DFT results

free-standing (111) slab of polar orthorhombic (Pca21) Hf0.5Zr0.5O2 with 5 cation layers, c-axis polar, Hf and Zr planes alternating, 1 O²⁻ moved from the negative face to the positive face per 45 Å² cell by r2SCAN+rVV10 (remark: not checked against measurements; includes the effect of the field from its faces' net charge) => surface excess stress per side of the slab, at right angles to the 7.14 Å cell axis (negative if compressive) 2.74 N/m, magnitude of the excess shear stress per face along the 7.14 Å cell edge 0.36 N/m